DFT results

transition-state theory on ωB97M-V//r²SCAN+rVV10 gives tricarbonyl(trimethylenemethane)ruthenium adsorbed on hydroxylated monoclinic HfO2(-111), with 2.3 terminal OH and 2.3 bridging OH per nm² (1.31 nm² cell) (remark: not checked against measurements) an activation energy for molecular desorption from the Arrhenius equation at 250 °C of 0.84 eV, a log10 of the rate constant for non-dissociative desorption in s⁻¹ at 150 °C of 7.8, a log10 of the rate constant for non-dissociative desorption in s⁻¹ at 250 °C of 9.7, a log10 of the rate constant for non-dissociative desorption in s⁻¹ at 350 °C of 11.0 and a log10 of the rate constant for non-dissociative desorption in s⁻¹ at 450 °C of 11.9.